Calculated properties

Q: What does transition-state theory on r²SCAN+rVV10 (no better than guessing on published processes) give for the initial uptake of (1-ethyl-1,4-cyclohexadiene)(ethylbenzene)ruthenium with no inhibitor on bare W(110) vs. a-SiO$_2$ (4.1 OH/nm²) (precursor pressure of 10 Pa) (remark: this method missed its lab check on sticking probabilities; first steps on ideal surfaces, not a film's selectivity; one patch of a glass that a learned potential made; the limits are for a further step that takes 1 s or no time; the reference surface relaxed to a lower form; the slab has a lower form; this approach missed its lab check on selectivity; uptake on SiO2 is rough; uptake on W(110) may be too high)?
A: The lower limit of log10 of the uptake rate on W(110) over that on SiO2 (150 °C) is 0.0, the lower limit of log10 of the uptake rate on W(110) over that on SiO2 (250 °C) is 0.2, the lower limit of log10 of the uptake rate on W(110) over that on SiO2 (350 °C) is 0.9, the upper limit of log10 of the uptake rate on W(110) over that on SiO2 (150 °C) is 4.4, the upper limit of log10 of the uptake rate on W(110) over that on SiO2 (250 °C) is 7.4 and the upper limit of log10 of the uptake rate on W(110) over that on SiO2 (350 °C) is 8.5.